compound, system, method, remark, energy barrier measured from the isolated adsorbed reactants [eV]
reaction Rh(CH2CHCH2)3* + O* → Rh(CH2CHCH2)2* + CH2CHCH2O* on Rh(111) precovered with 5.7 CO per nm², in-plane cell area 1.57 nm², optB88-vdW//rev-vdW-DF2, "the same calculation in rev-vdW-DF2 missed its lab check on clean surfaces' barriers; an adsorbed state may be short-lived; the barrier may be too low, as DFT didn't follow the whole path; DFT didn't follow the whole path", 1.51